DFT results

Q: What does r2SCAN meta-GGA give for the (10-10) surface of CuSb (space group P63/mmc)?
A: The surface energy is 0.44 J/m2.